Simulation summary

PBE0-D3(BJ) predicts that gaseous HF has a r(F–H) of 0.92 angstrom.